Q: What does r²SCAN give for tetragonal ordered Cs₀.₂₅K₀.₇₅H (#139) (under 3 GPa pressure)?
A: The volume is 21.5 Å³ per atom.